Calculated properties

| compound | system | method | remark | standard deviation of the complete electron paramagnetic resonance line shape from hyperfine coupling to indium, gallium and hydrogen nuclei [mT] | root-mean-square width of the entire electron spin resonance spectrum arising from indium, gallium and hydrogen hyperfine interactions (neglecting the nucleus that broadens it most) [mT] | participation ratio (PR) of the spin density as a fraction of a roughly 170-atom cell |
|---|---|---|---|---|---|---|
| amorphous InGaZnO4 with a low mass density of 5.53 g cm⁻³ | O vacancy (charge +1; the missing O was bonded to 1 In, 1 Ga and 1 Zn; nearest metals Ga at 1.7 Å, Zn at 1.9 Å, In at 2.3 Å, Ga at 2.8 Å and Ga at 3.3 Å) | HSE06 on r²SCAN geometries | not checked against measurements; a learned potential made the glass; this form is never the stable one in HSE06 | 68.2 | 18.5 | 0.042 |